DFT results

Compound	Symmetry	Theory	Result
ordered Hg0.5Zn0.5F3	P-1, #2	DFT-r2SCAN	plasma frequency 0.86 eV; rms band velocity at the Fermi level 1.54 ×10⁵ m/s; product of electrical resistivity ρ and carrier mean free path λ 108 ×10⁻¹⁶ Ω m²; lowest plasma frequency ω_p 0.71 eV; maximum plasma energy ħω_p 1.00 eV; ρλ product along the best axis 81.9 ×10⁻¹⁶ Ω m²
Pd4Mg3Sc	P4/mmm, #123	DFT-r2SCAN	plasma frequency 5.52 eV; rms band velocity at the Fermi level 7.78 ×10⁵ m/s; product of electrical resistivity ρ and carrier mean free path λ 13.5 ×10⁻¹⁶ Ω m²; lowest plasma frequency ω_p 2.76 eV; maximum plasma energy ħω_p 6.47 eV; ρλ product along the best axis 10.2 ×10⁻¹⁶ Ω m²
AlPtRh	I4mm, #107	DFT-r2SCAN	plasma frequency 6.21 eV; rms band velocity at the Fermi level 6.91 ×10⁵ m/s; product of electrical resistivity ρ and carrier mean free path λ 8.96 ×10⁻¹⁶ Ω m²; lowest plasma frequency ω_p 5.43 eV; maximum plasma energy ħω_p 6.56 eV; ρλ product along the best axis 8.02 ×10⁻¹⁶ Ω m²
Ga5PdSc	P4/mmm, #123	DFT-r2SCAN	plasma frequency 5.97 eV; rms band velocity at the Fermi level 8.79 ×10⁵ m/s; product of electrical resistivity ρ and carrier mean free path λ 12.6 ×10⁻¹⁶ Ω m²; lowest plasma frequency ω_p 4.11 eV; maximum plasma energy ħω_p 6.71 eV; ρλ product along the best axis 10.2 ×10⁻¹⁶ Ω m²
Zn4FeSc	F-43m, #216	DFT-r2SCAN	plasma frequency 2.18 eV; rms band velocity at the Fermi level 2.57 ×10⁵ m/s; product of electrical resistivity ρ and carrier mean free path λ 29.1 ×10⁻¹⁶ Ω m²
PtCaP	Pmc2_1, #26	DFT-r2SCAN	plasma frequency 0.50 eV; rms band velocity at the Fermi level 1.97 ×10⁵ m/s; product of electrical resistivity ρ and carrier mean free path λ 402 ×10⁻¹⁶ Ω m²; lowest plasma frequency ω_p 0.39 eV; maximum plasma energy ħω_p 0.56 eV; ρλ product along the best axis 327 ×10⁻¹⁶ Ω m²
RuTm2B6	Pbam, #55	DFT-r2SCAN	plasma frequency 1.68 eV; rms band velocity at the Fermi level 3.58 ×10⁵ m/s; product of electrical resistivity ρ and carrier mean free path λ 68.1 ×10⁻¹⁶ Ω m²; lowest plasma frequency ω_p 1.20 eV; maximum plasma energy ħω_p 1.88 eV; ρλ product along the best axis 55.4 ×10⁻¹⁶ Ω m²
Ta3Se4	C2/m, #12	DFT-r2SCAN	plasma frequency 2.28 eV; rms band velocity at the Fermi level 3.05 ×10⁵ m/s; product of electrical resistivity ρ and carrier mean free path λ 31.0 ×10⁻¹⁶ Ω m²; lowest plasma frequency ω_p 1.59 eV; maximum plasma energy ħω_p 2.93 eV; ρλ product along the best axis 19.3 ×10⁻¹⁶ Ω m²
RuCoBaAs2	I-4m2, #119	DFT-r2SCAN	plasma frequency 3.20 eV; rms band velocity at the Fermi level 4.21 ×10⁵ m/s; product of electrical resistivity ρ and carrier mean free path λ 22.0 ×10⁻¹⁶ Ω m²; lowest plasma frequency ω_p 2.30 eV; maximum plasma energy ħω_p 3.57 eV; ρλ product along the best axis 17.8 ×10⁻¹⁶ Ω m²
Cu6Au2Zn	C2/m	DFT-r2SCAN	plasma frequency 6.53 eV; rms band velocity at the Fermi level 9.08 ×10⁵ m/s; product of electrical resistivity ρ and carrier mean free path λ 10.9 ×10⁻¹⁶ Ω m²; lowest plasma frequency ω_p 6.10 eV; maximum plasma energy ħω_p 7.20 eV; ρλ product along the best axis 8.95 ×10⁻¹⁶ Ω m²
Rh2Ni6Cr3	P-1, #2	DFT-r2SCAN	plasma frequency 1.89 eV; rms band velocity at the Fermi level 1.24 ×10⁵ m/s; product of electrical resistivity ρ and carrier mean free path λ 19.0 ×10⁻¹⁶ Ω m²; lowest plasma frequency ω_p 1.80 eV; maximum plasma energy ħω_p 2.00 eV; ρλ product along the best axis 17.0 ×10⁻¹⁶ Ω m²
FeMo2W8	C2/m, #12	DFT-r2SCAN	plasma frequency 3.49 eV; rms band velocity at the Fermi level 4.18 ×10⁵ m/s; product of electrical resistivity ρ and carrier mean free path λ 18.7 ×10⁻¹⁶ Ω m²; lowest plasma frequency ω_p 3.09 eV; maximum plasma energy ħω_p 3.81 eV; ρλ product along the best axis 16.4 ×10⁻¹⁶ Ω m²